Task: estimate the r²SCAN+rVV10 on r²SCAN geometries result for cleavage on the (001) plane of TiO2 in P42/mnm (rutile-type structure, cut between atomic planes 1.48 Å apart, with Ti and O outermost on both sides) (remark: not checked against measurements).
Answer: ideal work of separation W_sep to create two unrelaxed surfaces 5.90 J m⁻² and σ_max of the rigid traction–separation curve (estimated at the r²SCAN peak position) 41.8 GPa

Q: What does PBEsol on rescaled r²SCAN geometries give for cleavage on the (100) plane of TaN in Fm-3m (cut between atomic planes 2.20 Å apart, with Ta and N outermost on both sides) (remark: not checked against measurements; may be of another magnetic state; in r2SCAN the structure is unstable, or nearly so, even before it's strained; the slab has begun to turn into another phase)?
A: The ideal work of separation W_sep to create two unrelaxed surfaces is 3.90 J m⁻².